{"compound": "CH3-terminated amorphous SiO2 (4.1 Si-CH3 nm⁻²)", "system": "C atom (in a molecule with no bond to the surface; bonded to H, C and N; 1.4 Å below the adsorbate-free surface's top heavy atom) of intact adsorbed imidazole, surface coverage 0.69 nm⁻²", "method": "HSE06 ΔSCF on r2SCAN+rVV10 geometries", "remark": "its lab check passed, but had no case like this; one small patch, and a learned potential made the glass", "EB(C 1s) (adsorbate-free surface E_vac = 0, calibrated to one experimental line) [eV]": 289.89}